## HfSi2O6 in C222, -0.8% biaxial strain in the (100) plane
PET-OMat-S (machine-learned potential) results
volume: 17.1 Å³/atom